Zr2Rh2GeTe [#115]; DFT (PBEsol); volume: 19 Å³/atom
Cu3Hg2Ga3Ge4Te16 [#81], temperature: 300, mass of: Hg, mass: 67.0; Boltzmann equation in r2SCAN, with Hg's mass set to 67; mean lattice thermal conductivity at 300 K by the Boltzmann equation in r2SCAN, with one element's mass changed: 2.14 W/(m K); lattice thermal conductivity in its best direction at 300 K by the Boltzmann equation in r2SCAN, with one element's mass changed: 2.59 W/(m K); lattice thermal conductivity in its worst direction at 300 K by the Boltzmann equation in r2SCAN, with one element's mass changed: 1.91 W/(m K); ratio of the best direction's lattice thermal conductivity to the worst's at 300 K by the Boltzmann equation in r2SCAN, with one element's mass changed: 1.35; mean lattice thermal conductivity with one isotope of each element at 300 K by the Boltzmann equation in r2SCAN, with one element's mass changed: 2.16 W/(m K); mean width of the phonons, as a share of their frequency, at 300 K by the Boltzmann equation in r2SCAN, with one element's mass changed: 1.69 %
Pa3Tc2RhSn3 [C2/m]; r2SCAN meta-GGA; volume: 23 Å³/atom
Rh2B [P42/mnm]; r2SCAN meta-GGA; reflectance at 58.4 nm by TDDFT: 21.4 %; reflectance at 30.4 nm by TDDFT: 2.13 %; depth of absorption at 58.4 nm by TDDFT: 5.4 nm; depth of absorption at 30.4 nm by TDDFT: 11.4 nm